r2SCAN+rVV10 predicts that cesium lithium cerium selenide (Cs2Li2CeSe4) [C2/m, no. 12] has an EFG Vzz (Cs) of -6.40 ×10²¹ V/m², an asymmetry parameter η of the Cs EFG tensor of 0.03, a magnitude of CQ(Cs) of 0.531 MHz, a highest nuclear quadrupole resonance frequency of cesium of 0.114 MHz, an EFG Vzz (Li) of -0.049 ×10²¹ V/m² and an asymmetry parameter η of the Li EFG tensor of 0.80.

DFT-r2SCAN predicts that scandium palladium aluminum germanide (Sc3PdAl3Ge2) [P-62m, no. 189] has a D(EF) of 0.42 per eV per atom.

r2SCAN+U predicts that kagome-staircase nickel orthovanadate has a shear modulus μ of 70.7 GPa, a modulus of elasticity of 182 GPa, a Poisson coefficient of 0.29, a volumetric mass density of 4.85 g/cm3, an incompressibility K of 142 GPa and a universal anisotropy index A^U of 0.02. As measured, Ni3V2O8 (Cmce) has a density of 4.86 g/cm³ (powder, X-ray density, X-ray and neutron diffraction) and a bulk modulus of 139 GPa (kagome staircase, orthorhombic, 298 K, third-order Birch-Murnaghan fit, hydrostatic data up to 7.6 GPa, synchrotron powder XRD).

r2SCAN+rVV10 gives bismuth iodide (Bi4I) [C2/m, no. 12] an atomic volume of 37.2 Å^3/atom.

r2SCAN+rVV10 predicts that rubidium lithium technetium chloride (RbLiTcCl6) [P-31c, no. 163] has an electron effective mass for density of states calculations of 13 m_0, an effective density of states in the conduction band at room temperature of 1.2e+21 cm⁻³, a separation between the lowest conduction band and the next one of the same spin of 0.00 eV, an effective mass of holes of 9.1 m_0, a valence-band density-of-states effective mass of 6.8 m_0 and a 300 K effective density of valence-band states NV of 4.4e+20 cm⁻³.

r2SCAN+rVV10 gives Tl2BeSiTe4 [I-42m] a computed VBM–CBM gap of 0.64 eV.

DFT-r2SCAN predicts that intermetallic MoRh4Pt4 [P1, no. 1] has an interband ε2 averaged over 800–2500 nm of 108.

r2SCAN+U+rVV10 shifted to the HSE06 gap predicts that MoNbBr6Cl4 [P1, no. 1] has a zero-frequency electronic refractive index of 2.40, an optical dielectric constant of 5.77, a n(589 nm) of 2.91, a long-wavelength birefringence of 0.087, a birefringence Δn at 589 nm of 0.385 and a direct absorption edge (α = 1 μm⁻¹) of 1.46 eV.

r2SCAN+U gives rubidium sodium tungsten fluoride (Rb2NaWF6) [Fm-3m, no. 225] a heat of formation of -2.91 eV atom⁻¹.

r2SCAN+rVV10 predicts that C11H10O5 [P21] has a hole mass along the b-axis of 2.3 m_0 and an a-axis hole effective mass of 9.7 m_0.

DFT-r2SCAN predicts that intermetallic SrPd3Al5 [Cmcm, no. 63] has a 11 component of the elastic stiffness tensor in Voigt notation of 145 GPa, a 12 component of the elastic stiffness tensor in Voigt notation of 64.0 GPa, a 13 component of the elastic stiffness tensor in Voigt notation of 74.2 GPa, a 22 component of the elastic stiffness tensor in Voigt notation of 198 GPa, a 23 component of the elastic stiffness tensor in Voigt notation of 49.2 GPa and a 33 component of the elastic stiffness tensor in Voigt notation of 142 GPa.

DFT-r2SCAN predicts that CoNi2Pt8 [C2/m] has a minimum Ni–Pt interatomic distance of 2.63 angstrom and a minimum Co–Pt interatomic distance of 2.68 angstrom.

DFT-r2SCAN predicts that silver gold antimonide (Ag2Au3Sb) [Cmmm, no. 65] has a reflectance at a wavelength of 450 nm of 63 %, a reflectance at a wavelength of 550 nm of 68 %, a reflectance at a wavelength of 633 nm of 71 % and a reflectance at a wavelength of 650 nm of 71 %.

DFT-r2SCAN predicts that BaCuOsO6 [C2] has a Cu spin moment magnitude (with SOC) of 0.52 μB.

r2SCAN+rVV10 gives zirconium ruthenium iodide (ZrRuI6) [P31m, no. 157] an energy above the hull (EAH) of 0.0 meV/atom, a cohesive energy (E_coh) of 3.39 eV atom⁻¹, a volumetric mass density of 5.50 g/cm3 and a SOC-corrected formation energy of -0.700 eV atom⁻¹.

DFT-r2SCAN gives the 121Sb Mössbauer spectrum of scandium nickel platinum antimonide (Sc2NiPtSb2) [Pm, no. 6] a site-averaged isomer shift δIS (rel. to InSb) of 2.27 mm/s.

DFT-r2SCAN gives intermetallic Pd7In2Ga2 [P-1, no. 2] a ρλ along the worst axis of 19.0 ×10⁻¹⁶ Ω m².

r2SCAN+rVV10 gives C13H15ClN2O [P21] an electron effective mass along a direction 2° from [001] of 1.7 m_0, an electron effective mass along [010] of 4.2 m_0 and a conduction-band effective mass 2° off the bc-plane normal of 29 m_0.

DFT-r2SCAN predicts that calcium rhodium palladium antimonide (Ca2Rh4PdSb3) [P-4m2, no. 115] has a 5p orbital population per Sb atom (occupied states) of 3.5 and a centroid of the occupied Sb 5p PDOS (EF = 0) of -4.02 eV.

r2SCAN+rVV10 gives potassium sodium indium iodide (K2NaInI4) [P2/m, no. 10] an atomic volume of 40.2 Å^3/atom.

r2SCAN+rVV10 shifted to the HSE06 gap predicts that BiCa4NSe [Cmcm, no. 63] has a computed E_onset − Eg of 0.32 eV, a direct absorption edge (α = 10 μm⁻¹) of 2.67 eV, an absorption coefficient at 589 nm from direct transitions of 4.3 per μm and an ideal solar cell efficiency for a 0.5 μm thick absorber with direct absorption only of 20.6 %.

GW (G₀W₀@r2SCAN) predicts that La2GeI2 [R-3m, no. 166] has a computed VBM–CBM gap of 0.73 eV.

DFT-r2SCAN predicts that intermetallic MgZrZn2 [P4/mmm, no. 123] has a PDOS(EF) of zirconium 4d orbitals per eV per atom of Zr of 1.26 and a PDOS(EF) of zinc 3d orbitals per eV per atom of Zn of 0.012.

r2SCAN+rVV10 gives C16H11FO4 [P-1, no. 2] a hole effective mass mh* at 5° from the (100) normal of 4.3 m_0, a hole mass 4° off [01−1] of 26 m_0 and a hole effective mass at 24° from the normal to the ac plane of 48 m_0.

r2SCAN+rVV10 predicts that calcium scandium antimonide (Ca2Sc3Sb4) [P2_1/c, no. 14] has a magnetization of 0.047 T and a spin polarization of the density of states at the Fermi level of 63 %.

r2SCAN+U predicts that V(PO4)F [P-1] has a bandgap pressure coefficient αP of 0.2 meV/GPa, a computed dE_g/d ln V of -0.01 eV, a computed slope of the minimum direct gap vs. ln(V/V0) of 0.14 eV, a logarithmic volume derivative of the magnetic moment of 0.20 and an incompressibility K of 66.0 GPa.

DFT-r2SCAN gives sodium manganese titanium sulfide (NaMnTiS4) [P2/m, no. 10] a magnitude of CQ(Mn) of 13.4 MHz, a highest nuclear quadrupole resonance frequency of manganese of 3.97 MHz, an EFG Vzz (Ti) of -3.67 ×10²¹ V/m², an asymmetry parameter η of the Ti EFG tensor of 0.31, a magnitude of CQ(Ti) of 21.9 MHz and a highest nuclear quadrupole resonance frequency of titanium of 4.66 MHz.

DFT-r2SCAN gives calcium silver gold germanide (Ca3AgAu6Ge4) [Imm2, no. 44] a hyperbolic spectral bandwidth Δ(ħω) of 0.00 eV and an interband ε2 averaged over 800–2500 nm of 32.

DFT-r2SCAN gives HfNb2Cr8Al [R3m] an ε2^inter(0.5 eV) of 71, an ε2^inter(0.75 eV) of 55, an ε2^inter(1 eV) of 45, an ε2^inter(1.25 eV) of 43, an ε2^inter(1.5 eV) of 41 and an ε2^inter(2 eV) of 42.

DFT-r2SCAN gives intermetallic Sr3NiSn3 [C2/m, no. 12] a ρλ along the worst axis of 64.4 ×10⁻¹⁶ Ω m².

r2SCAN+rVV10 predicts that ordered Rb0.25K0.5Li0.25Cl [Cmcm, no. 63] has an electron effective mass for density of states calculations of 0.46 m_0, an effective density of states in the conduction band at room temperature of 7.9e+18 cm⁻³, an energy difference between the first and second conduction bands of 0.60 eV, an effective mass of holes of 6.7 m_0, a valence-band density-of-states effective mass of 10 m_0 and a 300 K effective density of valence-band states NV of 8.1e+20 cm⁻³.

DFT-r2SCAN gives Ti2MoGe2 [P4/mbm] an unscreened intraband plasma energy of 2.28 eV, a lowest plasmon energy of 19.58 eV, a fraction of incident sunlight absorbed by an opaque specimen of 45 %, a visible light transmittance of a 10 nm film of 22 %, a hyperbolic spectral bandwidth Δ(ħω) of 0.00 eV and an interband ε2 averaged over 800–2500 nm of 40.